First-principles data

r²SCAN gives Y2SnSi2 (yttrium tin silicide) in P4/mbm an Im ε_inter at ħω = 0.5 eV of 64, an Im ε_inter at ħω = 0.75 eV of 43, an Im ε_inter at ħω = 1 eV of 37, an Im ε_inter at ħω = 1.25 eV of 40, an Im ε_inter at ħω = 1.5 eV of 32 and an Im ε_inter at ħω = 2 eV of 25. r²SCAN predicts that intermetallic Ni2RuAl3 in P4/mmm has an Im ε_inter at ħω = 3 eV of 7.3 and an Im ε_inter at ħω = 5 eV of 8.1. r²SCAN predicts that Ca2Fe2Co3C4 (calcium iron cobalt carbide) in Fmmm has an Im ε_inter at ħω = 3 eV of 12 and an Im ε_inter at ħω = 5 eV of 8.9. r²SCAN+rVV10 gives Ta2PdSe4S2 in C2/m an Im ε_inter at ħω = 3 eV of 12 and an Im ε_inter at ħω = 5 eV of 12.